Calculated properties

Crystal & Space group & Functional & Result \\
\hline
InAl₅As₃Bi₃ & P3m1 & DFT (r2SCAN) & theoretical band-gap energy 0.00 eV \\
HgAlSBr & P3m1 & optB88-vdW & atomic volume 27.8 Å³ per atom \\
LaPdGa₂Al₄ & P4/mmm & hybrid DFT (HSE06) & theoretical band-gap energy 0.00 eV \\
La₃In₂Ge & P3̄m1 & DFT (r2SCAN) & theoretical band-gap energy 0.00 eV \\